Computed values

Re3UC (space group Pm-3m) was studied in DFT (r2SCAN), where its solar absorptance of a flat surface equals 39 %, its plasmonic quality factor −ε1/ε2 at 633 nm equals 0.00, its reflectivity R(λ = 633 nm) equals 60 %, its visible light transmittance of a film 10 nm thick equals 12 %, its reflectance contrast between polarisations at 633 nm equals 0 points and its principal plasma energy ratio ħω_p,mid/ħω_p,max equals 1.